Calculated properties

The zinc-nitrogen pair (Zn_In–N_O) in c-indium(III) oxide (charge -1, spin 1/2, on the In site with 6 O at a mean 2.19 Å, about C1 symmetry, nucleus: In with 1 N at 2.16 Å and 5 O at 2.18 to 2.24 Å, 2.16 Å from the atom with the most spin) was studied in PBEsol on HSE06 geometries (remark: the isotropic part lacks core polarization), where its isotropic part of the ¹¹⁵In hyperfine interaction equals -198 MHz and its anisotropic ¹¹⁵In hyperfine interaction constant b (A∥ = a + 2b) equals -2.22 MHz.

C on P's site next to C on P's site in zinc-blende InP [F-43m] (charge +1, spin 1/2, about Cs symmetry, nucleus: In with 3 P at 2.56 to 2.63 Å and 1 In at 3.08 Å, 4.02 Å from the atom with the most spin) was studied in DD-PBE0 on HSE06 geometries (remark: this charge is never the stable one; the isotropic part lacks core polarization), where its isotropic part of the ¹¹⁵In hyperfine interaction equals 433 MHz and its anisotropic ¹¹⁵In hyperfine interaction constant b (A∥ = a + 2b) equals 23.5 MHz.

In on Ga's site next to Zn on Ga's site in wurtzite GaN [P63mc] (charge 0, spin 1/2, about Cs symmetry, nucleus: In with 4 N at 2.10 to 2.12 Å, part of the defect, 5.0 Å from the atom with the most spin) was studied in r²SCAN on HSE06 geometries (remark: the isotropic part lacks core polarization), where its isotropic part of the ¹¹⁵In hyperfine interaction equals -87.9 MHz and its anisotropic ¹¹⁵In hyperfine interaction constant b (A∥ = a + 2b) equals 7.25 MHz.

Within HSE06 hybrid DFT, W on In's site next to interstitial F in InGaZnO4 [P2/m] (Ga and Zn ordered in rows, charge +1, spin 1/2, on the In site with 6 O at a mean 2.19 Å, about Cs symmetry, nucleus: In with 6 O at 2.14 to 2.24 Å, 3.31 Å from the atom with the most spin, mean of 2 alike) (remark: sensitive to the k-mesh; the isotropic part lacks core polarization) is found to have an isotropic part of the ¹¹⁵In hyperfine interaction of 515 MHz and an anisotropic ¹¹⁵In hyperfine interaction constant b (A∥ = a + 2b) of 6.12 MHz.

The indium-gallium pair (In_Sn–Ga_Sn) in tetragonal rutile tin dioxide (charge -1, spin 1/2, about Cs symmetry, nucleus: In with 6 O at 2.11 to 2.28 Å, part of the defect, 2.28 Å from the atom with the most spin) was studied in PBEsol on HSE06 geometries (remark: the isotropic part lacks core polarization), where its isotropic part of the ¹¹⁵In hyperfine interaction equals -68.1 MHz and its anisotropic ¹¹⁵In hyperfine interaction constant b (A∥ = a + 2b) equals -1.61 MHz.

The indium-gold pair (In_Si–Au_Si) in silicon (Si) (charge -1, spin 1/2, about Cs symmetry, nucleus: In with 3 Si at 2.53 to 2.54 Å and 1 Au at 2.74 Å, part of the defect, 3.84 Å from the atom with the most spin) was studied in HSE06 hybrid DFT (remark: the isotropic part lacks core polarization), where its isotropic part of the ¹¹⁵In hyperfine interaction equals -53.3 MHz and its anisotropic ¹¹⁵In hyperfine interaction constant b (A∥ = a + 2b) equals 5.23 MHz.

Within HSE06 hybrid DFT, the copper-indium pair (Cuᵢ–In_Hf) in m-hafnia (charge +1, spin 1/2, about C1 symmetry, nucleus: In with 7 O at 2.11 to 2.38 Å and 1 Cu at 2.51 Å, part of the defect, 2.51 Å from the atom with the most spin) (remark: the isotropic part lacks core polarization) is found to have an isotropic part of the ¹¹⁵In hyperfine interaction of -23.6 MHz and an anisotropic ¹¹⁵In hyperfine interaction constant b (A∥ = a + 2b) of -0.70 MHz.